Simulation summary

According to r2SCAN, CoZn4 (I4/mmm, #139) has an imaginary part of the interband dielectric function at 3 eV of 17 and an imaginary part of the interband dielectric function at 5 eV of 6.1.
According to r²SCAN+U, Cl6Cs2NaPu (Fm-3m, #225) has a magnetization of 0.18 T.